r²SCAN-D4/SMD//B3LYP-D4 run on Si-N cleavage reaction in the SiN_x wet etch by aqueous HF (model cluster Si(OH)3-NHSiH3), no further explicit solvent waters, etchant at 1 M, associative pathway (remark: this method missed its lab check; ωB97M-V's Si-N barriers are far below those from measured etch rates) finished: Gibbs energy barrier at 25 °C (largest rise from the reactants or any minimum reached first) = 44.7 kJ/mol, log10 of the Eyring rate per bond in s⁻¹ (25 °C, 1 mol/L of etchant) = 5.0
ωB97M-V/SMD//B3LYP-D4 run on OH⁻-induced splitting of Si(OH)2F-GeH3 (SiGe model cluster) at its Si–Ge bond under aqueous conditions, associative attack at 1 molar etchant, with 3 more water molecules included explicitly (remark: this method missed its lab check; ωB97M-V's barriers for Ge and SiGe are far above those from measured etch rates) finished: Gibbs energy barrier at 25 °C (largest rise from the reactants or any minimum reached first) = 51.3 kJ/mol, log10 of the Eyring rate per bond in s⁻¹ (25 °C, 1 mol/L of etchant) = 3.8, log10 of the second-order Eyring rate constant per bond in L mol⁻¹ s⁻¹ (25 °C, dilute limit) = 7.8
LC-ωPBE-D3(BJ)/SMD//B3LYP-D4 run on OH⁻-induced splitting of Al(NH2)2(NH3)-NHAl(NH2)2(NH3) (AlN model cluster) at its Al–N bond under aqueous conditions, 3 additional explicit water molecules, 1 M etchant, hydrolysis (remark: this method missed its lab check; a structure keeps a stray imaginary mode; the metal has fewer neighbors than in many solids, so may react far more easily than its film; the metal may hold too few waters; ωB97M-V's barriers on metals are below measured ones; forms with a further bridge, which can be much lower, were left out) finished: Gibbs energy barrier at 25 °C (largest rise from the reactants or any minimum reached first) = 38.1 kJ/mol, log10 of the Eyring rate per bond in s⁻¹ (25 °C, 1 mol/L of etchant) = 6.1
PBE0-D3(BJ)/SMD//B3LYP-D4 run on H2O attack on the Si–Si bond of the silicon model cluster SiH3–SiH3 in aqueous solution, direct reaction in pure water with 2 more waters included explicitly, no intermediate adduct (remark: this method missed its lab check) finished: Gibbs energy barrier at 25 °C (largest rise from the reactants or any minimum reached first) = 141.5 kJ/mol, log10 of the Eyring rate per bond in s⁻¹ (25 °C, in pure water) = -12.0
LC-ωPBE-D3(BJ)/SMD//B3LYP-D4 run on HF-induced splitting of InCl2(H2O)-OIn(OH)2(H2O) (In2O3 model cluster) at its In–O bond with H3O⁺ as co-reactant under aqueous conditions, 3 additional H2O treated explicitly, pre-associated etchant at 1 mol dm⁻³, initial addition of the new group to the metal as an alternative to the lowest route found (remark: this method missed its lab check; rough, as a constrained structure stands in for a saddle; a structure keeps a stray imaginary mode; the metal has fewer neighbors than in many solids, so may react far more easily than its film; the metal may hold too few waters; ωB97M-V's barriers on metals are below measured ones; forms with a further bridge, which can be much lower, were left out) finished: Gibbs energy barrier at 25 °C (largest rise from the reactants or any minimum reached first) = 46.6 kJ/mol
PBE0-D3(BJ)/SMD//B3LYP-D4 run on HF-induced splitting of Zr(OH)F2-OZr(OH)3 (ZrO2 model cluster) at its Zr–O bond with H3O⁺ as co-reactant under aqueous conditions, 3 additional explicit water molecules, 1 M preassociated etchant, incoming ligand binds to the metal first (remark: this method missed its lab check; the metal has fewer neighbors than in many solids, so may react far more easily than its film; the metal may hold too few waters; ωB97M-V's barriers on metals are below measured ones; forms with a further bridge, which can be much lower, were left out) finished: Gibbs energy barrier at 25 °C (largest rise from the reactants or any minimum reached first) = 57.8 kJ/mol, log10 of the Eyring rate per bond in s⁻¹ (25 °C, 1 mol/L of preassociated etchant) = 2.7
ωB97M-V/SMD//B3LYP-D4 run on Si-N bond rupture at SiF2-NH in the SiF2NH(SiH2NH) ring by F⁻ in aqueous solution, as a cluster model of SiN_x, associative attack at 1 molar etchant, with 3 more water molecules included explicitly (remark: this method missed its lab check; ωB97M-V's Si-N barriers are far below those from measured etch rates) finished: Gibbs energy barrier at 25 °C (largest rise from the reactants or any minimum reached first) = 31.5 kJ/mol, log10 of the Eyring rate per bond in s⁻¹ (25 °C, 1 mol/L of etchant) = 7.3, log10 of the second-order Eyring rate constant per bond in L mol⁻¹ s⁻¹ (25 °C, dilute limit) = 7.3
r²SCAN-D4/SMD//B3LYP-D4 run on Ge(OH)3-OSiH3 + H3O⁺ acid hydrolysis reaction (aqueous, Ge-O cleavage, SiGe oxide cluster model), associative attack at 1 molar etchant, with 4 more water molecules included explicitly (remark: this method missed its lab check; probably too high, as the hydronium must stay beside the bond) finished: Gibbs energy barrier at 25 °C (largest rise from the reactants or any minimum reached first) = 45.6 kJ/mol, log10 of the Eyring rate per bond in s⁻¹ (25 °C, 1 mol/L of etchant) = 4.8
r²SCAN-D4/SMD//B3LYP-D4 run on OH⁻-induced splitting of Ge(OH)3-OGe(OH)3 (GeO2 model cluster) at its Ge–O bond under aqueous conditions, associative attack at 1 molar etchant, with 2 more water molecules included explicitly (remark: this method missed its lab check) finished: Gibbs energy barrier at 25 °C (largest rise from the reactants or any minimum reached first) = 30.7 kJ/mol, log10 of the Eyring rate per bond in s⁻¹ (25 °C, 1 mol/L of etchant) = 7.4
ωB97M-V/C-PCM//B3LYP-D4 run on cleavage of the Si–H bond in Si(SiH3)3-H (Si cluster model) by aqueous OH⁻, 1 extra explicit H2O, 1 M etchant, associative mechanism (remark: this method missed its lab check; with so few waters the barrier may be far off) finished: Gibbs energy barrier at 25 °C (largest rise from the reactants or any minimum reached first) = 45.6 kJ/mol, log10 of the Eyring rate per bond in s⁻¹ (25 °C, 1 mol/L of etchant) = 4.8
PBE0-D3(BJ)/SMD//B3LYP-D4 run on aqueous cleavage of the Si-C bond of SiF3-CH2SiH3 (a cluster model of SiC or SiCO) by F⁻ with NH4⁺, 3 more waters included explicitly, 1 mol dm⁻³ etchant with its components already associated, proceeds associatively, not by the lowest path found (remark: this method missed its lab check; rough, as a constrained structure stands in for a saddle) finished: Gibbs energy barrier at 25 °C (largest rise from the reactants or any minimum reached first) = 131.2 kJ/mol
PBE0-D3(BJ)/SMD//B3LYP-D4 run on the aqueous cleavage of the Si-Ge bond of Si(GeH3)(OH)2-GeH3 (a cluster model of SiGe) by water, 6 further explicit waters, in pure water, associative path (remark: this method missed its lab check; ωB97M-V's barriers for Ge and SiGe are far above those from measured etch rates) finished: Gibbs energy barrier at 25 °C (largest rise from the reactants or any minimum reached first) = 66.2 kJ/mol, log10 of the Eyring rate per bond in s⁻¹ (25 °C, in pure water) = 1.2